DFT results

With RPBE, we obtain for Ta guest atoms at the symmetric (10-11)[1-210] tilt boundary of hcp Ru (1.52 solute atoms per nm²) (remark: the same calculation in r2SCAN missed its lab check) a segregation energy at the most favorable segregation site, referenced to the lowest-energy bulk Ru site (negative means segregation is favorable) of -0.35 eV.